Calculations on SbAsTe2Se in P3m1 with r2SCAN+rVV10 yield a net magnetization of 0.0 Bohr magnetons per atom.

Calculations on LaMnTe4 in P4/nmm (double counting: following, kelvin: 600, wavelength: 633) with r2SCAN+DMFT at 600 K with no U on the anions, paramagnetic, from the conductivity under 0.5 eV yield an effective plasma frequency ωp from the DMFT optical spectral weight below 0.5 eV of 4.69 eV.

Calculations on Li3AgPb2Te4 in P3m1 with r2SCAN+rVV10 yield a cell volume per atom of 28 Å^3/atom.

Calculations on Ba2Sr2P2O in I4/mmm with r2SCAN+rVV10 yield a net magnetization of 0.0 Bohr magnetons per atom.

With r2SCAN, for the best-conducting or the mean polarisation, we obtain for Ca3Y2C10 in Immm a threshold energy for interband transitions to give ε″ = 1 (most conductive or averaged polarisation) of 3.32 eV and a lowest plasmon energy ħω_p (highest-conductivity or averaged polarization) of 2.08 eV.

With r2SCAN, from the optical spectrum, we obtain for Ba4TiTa3O12 in P4/mmm a Drude plasma energy ħω_p of 3.76 eV.

Calculations on alpha-PbO in P4/nmm with HSE06 hybrid DFT yield a valence-band DOS effective mass md* from HSE06 of 3.31 m_e, a valence-band Nv*K* at the HSE06 level of 2.8, a minimum effective mass of holes over all directions at the HSE06 level of 0.86 m_e, a largest eigenvalue of the HSE06 hole effective mass tensor of 3.19 m_e, a HSE06 minimum direct VB1–VB2 splitting near the VBM of 1.93 eV and an assured hole Fermi surface complexity factor (HSE06) of 2.8.

Calculations on NaTaO2 in P63/mmc with r2SCAN meta-GGA yield a calculated density of 9.07 g/cm3, an energy above the convex hull of competing phases of 15 meV per atom and an E_coh of 6.10 eV atom⁻¹.

In experiments on Y2WO6 (P21/m), the density is 6630 kg/m³. With HSE06 hybrid DFT, we obtain for Y2WO6 in Pbcn a calculated smallest direct band-gap energy Eg,dir of 3.86 eV and a calculated density of 6.57 g/cm3.

With r2SCAN meta-GGA, we obtain for Be3TeSe2 in P31 a high-frequency dielectric constant ε∞ (r2SCAN) of 6.08.

Calculations on La3AgIn2Se8 in Cmc21 with r2SCAN meta-GGA yield a cell volume per atom of 26 Å^3/atom.

Calculations on pyrite-type SiN2 (carriers: holes, per-atom: 0.1) with r2SCAN meta-GGA yield a superconducting critical temperature Tc at a hole concentration of 0.1 per atom in r2SCAN of 0.2 K, a Tc (anisotropic, r2SCAN, 0.1 holes/atom) of 0.2 K, a r2SCAN electron-phonon coupling constant λ at a doping of 0.1 holes per atom of 0.28 and a r2SCAN ωln for hole doping of 0.1 per atom of 71.1 meV.

With r2SCAN meta-GGA, we obtain for Al3AsS6 in P63 a shear modulus G of 11 GPa and a Young's modulus E of 28 GPa.

Calculations on the (12-32) HfNb4Mo surface in P-3m1 with r2SCAN meta-GGA yield a specific surface energy of 2.4 J m-2.

With Boltzmann transport at a constant relaxation time (r2SCAN's bands fitted to HSE06's, with spin-orbit coupling), we obtain for AuSiAs in R-3 (temperature: 600, bands: hse06, doping: 21) a thermopower at 600 K for hole doping of 10²¹ cm⁻³ within the constant scattering time approximation of 97 μV K⁻¹, a conductivity effective mass m*c at 600 K for a hole concentration of 10²¹ cm⁻³ of 1.27 m_e, a hole complexity factor at 600 K and p = 10²¹ cm⁻³ of 1.6, a power factor S²σ at optimal hole doping at 600 K for a relaxation time of 10 fs of 24.2 μW/(cm K²), a (S²σ)_max for hole doping along the highest-PF axis (CRTA, τ = 10 fs, T = 600 K) of 32.0 μW/(cm K²) and a p-type PF_best/PF_worst at 600 K and the optimal doping for the best axis of 1.6.

Calculations on TiTa3O6 in R-3 (spin-restricted) with HSE06 hybrid DFT yield a cell volume per atom of 13 Å^3/atom.